Computed values

With PBEsol+SOC, we obtain for a C substitutional on N (site 1 of 2) in CaSiN2 (Pna21, No. 33) (1 in every 16 substituted) a total magnetization of the cell of 1 μB, a largest atomic spin magnetic moment of 0.295 μB and a maximum absolute local orbital moment of 0.001 μB. Calculations on Cd substituting for In in InAl3N4 (Cmmm) (1 in 4) with LAK (remark: doubtful) yield a total magnetization of the cell of 0.449 μB and a largest atomic spin magnetic moment of 0.057 μB. With r2SCAN+D4, we obtain for a N substitutional on S (6-fold site) in InCuSrS3 (Cmcm, No. 63) (1 in every 18 substituted) a total magnetization of the cell of 1 μB and a largest atomic spin magnetic moment of 0.143 μB. Calculations on Pb substituting for Al in rhombohedral LaAlO3 (R-3c) (12.5% Pb) with r2SCAN yield a total magnetization of the cell of 1 μB and a largest atomic spin magnetic moment of 0.226 μB. With r2SCAN+rVV10, we obtain for a neutral Pt vacancy defect (site 4 of 5) in PdPt14Mn (P4/mmm, No. 123) (supercell of 32 atoms) (remark: doubtful) a total magnetization of the cell of 9.667 μB. Calculations on Rh substituting for Sr in Sr2SnO4 (P42/ncm) (1 in 8) with MGGAC yield a total magnetization of the cell of 1 μB and a largest atomic spin magnetic moment of 0.836 μB. With vdW-DF-cx, we obtain for a La substitutional on Hf (site 1 of 2) in SnHfS4 (P3m1, No. 156) (1 in every 6 substituted) (remark: doubtful) a total magnetization of the cell of 0.375 μB and a largest atomic spin magnetic moment of 0.091 μB. Calculations on a Bi substitutional on Si in SiO2 (I-42d, No. 122) (1 in every 16 substituted) with LDA yield a total magnetization of the cell of 1 μB and a largest atomic spin magnetic moment of 0.134 μB. Calculations on an O substitutional on N in MnCN2 (R-3m, No. 166) (1 in every 16 substituted) with DD-RSH-CAM (remark: doubtful) yield a total magnetization of the cell of 0.000 μB and a largest atomic spin magnetic moment of 4.622 μB. With PBEsol, we obtain for a Mn substitutional on Si in γ-Mg2SiO4 (1 in every 8 substituted) a total magnetization of the cell of 3 μB and a largest atomic spin magnetic moment of 2.348 μB. With AM05, we obtain for a neutral P vacancy defect (site 5 of 6) in Al7P6As (R3m, No. 160) (supercell of 56 atoms) (remark: doubtful: the moment doesn't fit the electron count, so bands are partly filled on this k-mesh) a total magnetization of the cell of 0.556 μB and a largest atomic spin magnetic moment of 0.029 μB. With PBEsol, we obtain for a neutral F vacancy defect (next to 1 Cr) in GaCrAg2F8 (Cmmm, No. 65) (supercell of 24 atoms) a total magnetization of the cell of 6.982 μB and a largest atomic spin magnetic moment of 2.997 μB.